Simulation summary

According to r2SCAN, MgZnO2 (Pmc21) with In replacing 12.5% of the Mg atoms, i.e. 2.6×10²¹ In atoms per cm³ (long-range-ordered alloy, regularly spaced neutral dopants, constrained to the pristine r2SCAN cell, no SO coupling) (remark: not checked against measurements) has a shift of the valence band edge on doping (aligned at the host's cores) of -0.069 eV, a spectral weight kept by the valence band edge of 96 %, a share of the valence band edge on In of 0.5 %, a shift of the conduction band edge on doping (aligned at the host's cores) of -0.507 eV, a spectral weight kept by the conduction band edge of 93 % and a share of the conduction band edge on In of 17 %.
At the ωB97M-V/SMD//B3LYP-D4 with 12 explicit outer waters and a learned potential's vibrations level, the aqueous conversion of [WO(C6H4O2)2(OH)]⁻ (octahedral, singlet, ligand bound by 4 phenolic O) to [WO2(C6H4O2)(C6H5O2)(H2O)]⁻ (octahedral, singlet, ligand bound by 3 phenolic O, protonated at phenolic O) (balanced by liquid water; ligand, in any protonation state: catecholate) (remark: not checked against measurements; unsure by about 10 kJ/mol) shows a standard Gibbs energy change at 25 °C of 2.0 kJ/mol.